First-principles data

According to DFT (r2SCAN), the magnesium–nitrogen complex (Mg_Sc–N_O) in cubic scandium oxide (net charge 0, at the Sc lattice position having 6 O atoms 2.08 to 2.16 Å away) (remark: such values missed their lab check, which had only other elements) has an initial-state Sc 2p binding-energy shift from the perfect crystal (one atom 2.3 Å from the defect's centre) of -0.80 eV, an initial-state Sc 2p binding-energy shift from the perfect crystal (one atom 2.4 Å from the defect's centre) of -0.18 eV, an initial-state Sc 2p binding-energy shift from the perfect crystal (one atom 2.5 Å from the defect's centre) of -0.17 eV, an initial-state Sc 2p binding-energy shift from the perfect crystal (one atom 3.6 Å from the defect's centre) of -0.07 eV, an initial-state Sc 2p binding-energy shift from the perfect crystal (one atom 4.5 Å from the defect's centre) of -0.16 eV and an initial-state Sc 2p binding-energy shift from the perfect crystal (one atom 5.6 Å from the defect's centre) of -0.18 eV.